DFT results

With r²SCAN, we obtain for SrCu$_{2}$O$_{2}$ (I4$_{1}$/amd, #141) a bulk modulus B of 83 GPa, a shear modulus of elasticity of 29 GPa and an elastic modulus (E) of 79 GPa.
With VASP (PBEsol), we obtain for ZnTe doped to 10^19.35 cm⁻³ with arsenic and grown at 1000 °C with the anion chemical potential a fraction 0.35 of the way from the anion-poor to the anion-rich limit a log10 of the p-type carrier density in 1/cm³ of 19.36, an acceptor transition level relative to the VBM of 0.0447 eV, a log₁₀ of the concentration of compensating charges in cm⁻³ of 14.42 and a supersaturation (μ − μ$_{sat}$) of -0.577 eV.
Calculations on CuGaCl4 (P-42c) (start: r²SCAN) with G0W0@r2SCAN yield a minimum direct gap from r²SCAN-based G₀W₀ of 3.89 eV and a difference between the direct and fundamental band gaps (G0W0 from r2SCAN) of 0.09 eV.
With r²SCAN, we obtain for zinc-blende BP an E$_{f}$ of -0.48 eV per atom. Measurements on BP (F-43m) find a formation enthalpy of -27.6 kcal/mol (cubic, 298 K).
With r²SCAN, we obtain for Lu$_{2}$OCl$_{4}$ (P4$_{2}$/nnm, #134) an E$_{f}$ of -2.75 eV per atom.
Calculations on monoclinic Ni$_{4}$B$_{3}$ with r²SCAN yield a net magnetic moment μ of 0.00 μB/atom.
Calculations on LaIrZnAs2 (P4/nmm) with r²SCAN yield a mass per unit volume of 9.20 g/cc, a formation energy with respect to competing phases of 150 meV atom⁻¹, a cohesive energy of 4.49 eV per atom and a D(E$_{F}$) of 0.23 per eV per atom.
With r²SCAN, we obtain for FeSi$_{53}$ (F$\bar{4}$3m, #216) an E$_{f}$ of 0.05 eV per atom.